First-principles data

| Formula | Space group | Functional | ΔH_mix relative to Cu2GaAlTe4 (I-42m) and Ag2GaAlTe4 (I-42m) [meV atom⁻¹] |
|---|---|---|---|
| CuAgGaAlTe4 | No. 5 | PET-OMAD-S (machine-learned potential) | 1.986 |